First-principles data

Task: estimate the DFT-PBE result for Os3NiSb3As5 in Pm, No. 6.
Answer: shortest As–neighbor distance in the first coordination shell 2.438 Å and maximum first-shell bond length around arsenic 2.695 Å